{"compound": "Sn3AlZn4Sr2", "space_group": "P-4m2", "method": "SG4", "electronic density of states near the Fermi level (within about 0.4 eV) [states/eV per atom]": 0.249}
{"compound": "Al3PdNb2", "space_group": "P6_3/mmc", "method": "PBEsol", "electronic density of states near the Fermi level (within about 0.4 eV) [states/eV per atom]": 0.440, "G_VRH [GPa]": 103.0, "VRH Young's modulus [GPa]": 256.7, "elastic stiffness constant C11 [GPa]": 300.7, "elastic stiffness constant C12 [GPa]": 78.05, "elastic stiffness constant C13 [GPa]": 111.9}
{"compound": "Sn4Pd7NiHf4", "space_group": "P-43m", "method": "rev-vdW-DF2", "electronic density of states near the Fermi level (within about 0.4 eV) [states/eV per atom]": 0.430}
{"compound": "PtCo3W2Ti2Si8", "space_group": "C2/m", "method": "PBEsol", "electronic density of states near the Fermi level (within about 0.4 eV) [states/eV per atom]": 0.576}